BaIn4Si3 in P4/mmm, no. 123 by GGA-PBEsol → calculated band-gap energy 0.0 eV
Br3Cl3Cs2Pb2 in Pmmm, no. 47 by PET-MAD-S 1.6 (machine-learned potential) → G_VRH 9.20 GPa, E_Hill 24.22 GPa, total-energy difference E − E(ordered P-4m2) -6.435 meV per atom, Voigt-Reuss-Hill Poisson ratio ν_VRH 0.316, longitudinal wave speed c_L in a polycrystal 2.805 km/s, aggregate shear-wave velocity V_S 1.455 km/s
AlAsGa3P3 in Cm, no. 8, (001)-plane biaxial strain: +3%, cell clamped out of plane by r²SCAN → m_e* 0.11 m_e
PbAl2ZrO6 in I-42m, at 20 GPa by GGA-PBEsol → cell volume per atom 9 Å^3/atom